ceria (CeO2) (Fm-3m), interstitial F by DD-RSH-CAM (remark: the guest may have taken a host atom's site) => nearest-neighbour F–Ce distance, charge state +3 2.43 Å, nearest-neighbour F–Ce distance, charge state +1 2.32 Å